DFT results

| Crystal | Symmetry | Case | Functional | Remark | γ_surf [J/m²] |
|---|---|---|---|---|---|
| BaO4(100) surface | C2/c, No. 15 | 4.9 Å thick film | r²SCAN+rVV10 | doubtful: it includes the strain energy of another functional's geometry | 0.49 |
| La2Pd6Al | R-3m | (0001) surface, 17.4 Å film | vdW-DF-C09 | doubtful: it includes the strain energy of another functional's geometry | 1.32 |